Computed values

I migration by the interstitial mechanism in TiN (Fm-3m) (at rest I takes a site of N and pushes that atom out, under 1 bar each of HI and H2, as if the solution stayed dilute and no compound formed) was studied in PBEsol + harmonic transition-state theory on rescaled r²SCAN geometries and vibrations (remark: not checked against measurements; the small cell strains the interstitial, raising its energy; the small cell strains the saddle, raising its energy; a lower path may have been missed), where its log10 of the permeability in atoms/(m s) (100 °C) equals -230.8, its log10 of the permeability in atoms/(m s) (400 °C) equals -120.3 and its log10 of the permeability in atoms/(m s) (800 °C) equals -69.0.

the gas-phase dissociative ionization e⁻ + (CF3)2C=CH2 → CF3CCH2 + CF3⁺ + 2 e⁻ (parent molecule: hexafluoroisobutene) was studied in ωB97M-V//ωB97X-D3(BJ), where its thermochemical threshold energy at 0 K equals 13.52 eV.

the PH2⁺ + CF3 + 2e⁻ channel in electron ionization of gas-phase PH2(CF3) was studied in r²SCAN-D4//ωB97X-D3(BJ) (remark: not checked against measurements), where its thermochemical threshold energy at 0 K equals 12.97 eV.

Within LAK on r²SCAN geometries, an O atom (bonded to 3 In and 1 Zn at 2.02 to 2.64 Å) in InGaZnO4 in a low-density amorphous state at 5.24 g/cm³ (defect-free, quenched sample 3) (remark: such values missed their lab check; a learned potential made the glass) is found to have a quadrupole coupling C_Q of ¹⁷O of 2.44 MHz.